Simulation summary

| Compound | Space group | Case | Functional | Remark | Result |
|---|---|---|---|---|---|
| Ti4Nb4Ta4CoCu3 | P-43m, No. 215 | - | DFT-HSE06 | doubtful: the cells may be in different spin or electronic states, so their differences needn't come from the stated change | electronic DOS in a window of about ±0.4 eV centered on the Fermi energy 0.710 states/eV per atom; degree of spin polarisation around EF 7.32 % |
| F | I-43m | - | DFT (LDA) | - | theoretical energy band gap 1.36 eV |
| Cd5BeS3Te3 | Cm, No. 8 | biaxially strained by -1.2% in the (001) plane | DFT-HSE06 | - | theoretical energy band gap 1.64 eV |
| SrZnTi2N4 | P4mm, No. 99 | - | DFT-HSE06 | - | mass per unit volume 4.753 g/cm^3; mean nearest-neighbour distance 1.967 Å; a-axis lattice constant 3.760 Å; unit-cell edge length c 7.530 Å; average Zn-site bond length (5 nearest neighbors) 2.553 Å |
| Pd2Pt2Al | I4/mmm, No. 139 | - | DFT-r2SCAN | - | mass per unit volume 14.23 g/cm^3; mean nearest-neighbour distance 2.646 Å; a-axis lattice constant 2.832 Å; unit-cell edge length c 18.33 Å; average Pt-site bond length (12 nearest neighbors) 2.822 Å |
| Gd3AlO | P-4m2, No. 115 | under 3 GPa | DFT-HSE06 | - | electronic DOS in a window of about ±0.4 eV centered on the Fermi energy 0.417 states/eV per atom; highest spin magnetic moment among all atomic sites 7.099 Bohr magnetons |
| CaBiSe2Br | C2/m | -1.5% biaxial strain in the (001) plane | DFT-r2SCAN | - | distance from selenium to the furthest atom in its first coordination sphere 3.142 Å; ε⊥ (normal to the (001) plane) 0.902 % |
| La2Co2Si | R-3m, No. 166 | - | DFT-HSE06 | - | theoretical energy band gap 0.00 eV |
| CuPd2In2 | P-3m1, No. 164 | - | MACE-MPA-0 (machine-learned potential) | without LO-TO splitting | highest Γ-point phonon frequency 164 cm⁻¹ |
| Sc2Ni9Ga | P4/mmm | - | DFT-r2SCAN | doubtful | shear modulus (VRH average) 81.92 GPa; aggregate Young's modulus Y (VRH) 212.3 GPa; elastic tensor component C11 249.4 GPa; elastic tensor component C12 126.0 GPa; elastic tensor component C13 144.2 GPa; elastic tensor component C33 233.7 GPa |
| Ca2TiRh3 | R-3m, No. 166 | - | PET-OMat-S (machine-learned potential) | - | formation energy per atom -0.50 eV/atom |
| Rb2CuBr7 | I4/mmm, No. 139 | - | DFT-HSE06 | - | average electron effective mass 0.39 m₀ |